Q: What does DFT-r2SCAN give for Fe4HfSc (P63mc)?
A: The enthalpy of formation is -0.2 eV/atom.

Q: What does DFT-r2SCAN give for Ba2HgSb2 (Cmc21)?
A: The enthalpy of formation is -1.0 eV/atom.

Q: What does DFT-PBE give for Heusler Au2ZrIn (Fm-3m)?
A: The enthalpy of formation is -0.5 eV/atom.

Q: What does r2SCAN+rVV10 give for NaLuCl4 (P2/c)?
A: The enthalpy of formation is -2.5 eV/atom.

Task: estimate the DFT-r2SCAN result for Ni4Fe8Ce (I4/mmm).
Answer: enthalpy of formation -0.1 eV/atom

Task: estimate the DFT-PBE result for brown-phase CuLa2BaO5.
Answer: enthalpy of formation -2.6 eV/atom

Task: estimate the r2SCAN+rVV10 result for Pd2LaLi2 (I4/mmm).
Answer: enthalpy of formation -0.5 eV/atom

Task: estimate the r2SCAN+rVV10 result for Te2SO7 (Pmn21).
Answer: enthalpy of formation -1.3 eV/atom

Task: estimate the r2SCAN+rVV10 result for H30Si14C6O25 (R-3).
Answer: enthalpy of formation -1.6 eV/atom

Q: What does r2SCAN+D4 give for Li4BiSe2I3 (P3m1)?
A: The enthalpy of formation is -1.1 eV/atom.

Task: estimate the r2SCAN+rVV10 result for NbOBrF2 (Cm).
Answer: enthalpy of formation -2.6 eV/atom

Task: estimate the DFT-r2SCAN result for HfCdRbF7 (Cmcm).
Answer: enthalpy of formation -3.5 eV/atom

Task: estimate the r2SCAN+rVV10 result for BeGeF4 (P21).
Answer: enthalpy of formation -2.8 eV/atom

Q: What does DFT-r2SCAN give for SiC (Pbam)?
A: The enthalpy of formation is -0.2 eV/atom.
Measurements on SiC (3C, F-43m) find a formation enthalpy of -64 kJ/mol.

Task: estimate the LAK result for Zn5SrP4 (I-4m2).
Answer: enthalpy of formation -0.5 eV/atom

Task: estimate the r2SCAN+rVV10 result for VOF2·H2O (Pc).
Answer: enthalpy of formation -2.2 eV/atom